Simulation summary

| Compound | Space group | System | Method | Remark | Result |
|---|---|---|---|---|---|
| AuCu2SbS4 | I-42m, No. 121 | -1% uniaxial strain along [001] | PBEsol+D3 | - | computed Eg 0.00 eV |
| 2H-BaNiO3 | P63/mmc | -3% uniaxial strain along [0001] | PBEsol | without LO-TO splitting | highest phonon wavenumber at q = 0 (without LO–TO splitting) 671 cm^-1 |